Computed values

| formula | symmetry | case | functional | result |
|---|---|---|---|---|
| orthorhombic Ba$_4$Ga$_3$Pb | Pmm2, No. 25 | same cell size and shape as Ba$_4$Ga$_3$Ge | GGA-PBEsol | N(E) within ~0.2 eV of E$_F$ 1.067 states/eV per atom |
| tetragonal RuCuAl$_2$ | P4/mmm, No. 123 | - | GGA-PBEsol | N(E) within ~0.2 eV of E$_F$ 0.302 states/eV per atom; mean carrier speed at the Fermi energy 6.515 10⁵ m/s; VRH shear modulus G 90.94 GPa; isotropic Young's modulus in the Voigt–Reuss–Hill (VRH) scheme 231.7 GPa; elastic stiffness c11 267.6 GPa; elastic stiffness c12 125.9 GPa |